Simulation summary

DFT-r2SCAN gives Ca substituting for In in a sheet of BiInSe3 (under -0.8% of biaxial strain in its plane, 1 in 7) (remark: doubtful) a WF of 6.60 eV. DFT-PBEsol gives a Ge₅Sn(112̄0) slab (space group #156) (H-terminated 4.1 Å slab) a calculated Eg (direct) of 1.980 eV. DFT-PBEsol predicts that Co₂Cu (space group #164) has a longitudinal wave velocity of the polycrystalline aggregate of 5.895 km/s, a transverse wave speed cT in a polycrystalline solid of 3.160 km/s and a θD from the mean sound velocity of 475.3 K. r2SCAN+rVV10 gives an ordered Ge₀.₂₅Si₀.₇₅(112̄0) slab (space group #160) (H-terminated 11.6 Å slab) an ionization energy of 4.69 eV. PBE+D3(BJ) predicts that MgP₂TiS₆ (space group #5) (remark: not the ground state) has a calculated energy band gap of 0.00 eV. PET-OMAD-S+D3(BJ) (machine-learned potential) predicts that 3R-MoSe2 (space group R3m) has a mean atomic volume of 18.6 Å³ per atom. DFT-PBEsol predicts that a substitutional Na impurity at the Hf site (Na_Hf) in HfZrCN (space group #160) (1 in every 7 substituted) has a unit-cell edge length a of 3.250 Å, a c of 15.89 Å, a mean dopant-site bond length (CN = 6) of 2.395 Å and an atomic volume change ΔΩ/Ω0 of 0.590 %. DFT-PBE gives a hexagonal MnCoGe(112̄0) slab (space group #194) (thickness t = 6.1 Å) an average DOS within approximately ±0.2 eV of the Fermi level of 0.895 states/eV per atom, an electron spin polarization in an energy window around EF of -27.52 % and a maximum atom-resolved spin moment of 3.062 μB. r2SCAN+rVV10 gives IrGe (space group #62) an average DOS within approximately ±0.2 eV of the Fermi level of 0.522 states/eV per atom. DFT-PBEsol gives a substitutional C impurity at the N site (C_N) (next to 4 Al and 2 Ga) in ScGaAl₆N₈ (space group #12) (C doping level: 4.17%) (remark: doubtful: the moment doesn't fit the electron count, so bands are partly filled on this k-mesh) a total magnetic moment per cell of 0.850 μB and a maximum atom-resolved spin moment of 0.161 μB. PET-OMAD-S (machine-learned potential) gives an ordered NbAs₁.₅P₀.₅(010) slab (space group #8) (thickness t = 10.0 Å) a surface energy per unit area of 1.70 J/m². MACE-MPA-0 (machine-learned potential) predicts that an InGaAl₂N₄(112̄0) slab (space group #156) (thickness t = 6.5 Å) has a surface energy per unit area of 1.47 J/m². DFT-PBE gives a BaFe₂S₃(110) slab (space group #63) (thickness t = 13.6 Å) (remark: doubtful) a surface energy per unit area of 0.33 J/m². HSE06@PBE predicts that a two-dimensional (2D) nanosheet of ordered In₀.₂₅Ga₀.₇₅Se (space group #8) (2-layer) (remark: doubtful) has an ionization energy of 5.97 eV. r2SCAN+D3(BJ)-ATM predicts that a neutral Ga vacancy defect (Vac_Ga) in GaAlS₃ (space group #161) (simulation box of 40 atoms) (remark: doubtful) has a total magnetic moment per cell of 3 μB. DFT (LDA) predicts that the (10-10) surface of ZrTiN2 (space group R-3m) (4.5 Å film) has a WF of 4.15 eV. DFT (LDA) gives a substitutional Sb impurity at the Te site (Sb_Te) (next to 3 Ga) in InGa₃Te₂Se₂ (space group #156) (1 in every 8 substituted) a calculated HOMO-LUMO gap of 0.000 eV. MACE-MPA-0 (machine-learned potential) gives ordered Hf₀.₅Zr₀.₅Se₂ (space group #119) a mean atomic volume of 27.5 Å³ per atom. DFT (LDA) predicts that an ordered Hf₀.₅Ti₀.₅Ge(010) slab (space group #38) (thickness t = 5.7 Å) has an average DOS within approximately ±0.2 eV of the Fermi level of 0.888 states/eV per atom. HSEsol predicts that CdHg₂SeTe₂ (space group #156) has a calculated HOMO-LUMO gap of 0.040 eV. PBEsol+D3(BJ) gives Cs₂SnI₆ double perovskite (remark: doubtful) a second-order elastic constant C44 of 16.02 GPa. GLLB-SC gives an InBAsP(100) slab (space group #31) (thickness t = 3.7 Å) a calculated Eg (direct) of 2.573 eV. DFT-PBE gives a HfZr₂TiO₈(010) slab (space group #65) (thickness t = 6.8 Å) an ionization energy of 7.30 eV. DFT-PBEsol predicts that a Ge₃SSeTe(112̄0) slab (space group #156) (thickness t = 4.0 Å) has a CBM depth below vacuum of 3.96 eV.